DFT results

crystal & space group & method & result & measured \\
\hline
Zr₃ZnN & Cmcm & phonons alone in r2SCAN, at 300 K & mean free path of electrons at 300 K in r2SCAN, with any correction for spin-orbit coupling 3.4 nm; phonon-limited resistivity at 300 K in r2SCAN, with any correction for spin-orbit coupling 57.22 μΩ cm & - \\
β-MoB2 & R-3m & phonons alone in r2SCAN, at 300 K & mean free path of electrons at 300 K in r2SCAN, with any correction for spin-orbit coupling 9.6 nm; phonon-limited resistivity at 300 K 9.83 μΩ cm & MoB2 (hexagonal, P6/mmm): resistivity 45 μΩ cm \\
Hf₄CN₃ & R3̄m & the Boltzmann equation for a metal (on r2SCAN's electron-phonon coupling, with PBEsol's spin-orbit correction) & mean free path of electrons at 300 K in r2SCAN, with any correction for spin-orbit coupling 6.0 nm; phonon-limited resistivity at 300 K 16.43 μΩ cm; resistivity at 300 K of a square wire 8 nm wide in r2SCAN, with any correction for spin-orbit coupling 25.4 μΩ cm; Drude lifetime of the electrons at 300 K in r2SCAN, with any correction for spin-orbit coupling 5.5 fs; ratio of the highest to the lowest resistivity by direction in r2SCAN, with any correction for spin-orbit coupling 1.30; phonon-limited resistivity at 300 K along the best direction in r2SCAN, with any correction for spin-orbit coupling 15.16 μΩ cm & - \\
Hf3BN2 & Immm & the Boltzmann equation for a metal (on r2SCAN's electron-phonon coupling, with PBEsol's spin-orbit correction) & mean free path of electrons at 300 K in r2SCAN, with any correction for spin-orbit coupling 9.1 nm; phonon-limited resistivity at 300 K in r2SCAN, with any correction for spin-orbit coupling 16.59 μΩ cm; resistivity at 300 K of a square wire 8 nm wide in r2SCAN, with any correction for spin-orbit coupling 22.1 μΩ cm; Drude lifetime of the electrons at 300 K in r2SCAN, with any correction for spin-orbit coupling 10.7 fs; ratio of the highest to the lowest resistivity by direction 1.43; phonon-limited resistivity at 300 K along the best direction 13.89 μΩ cm & - \\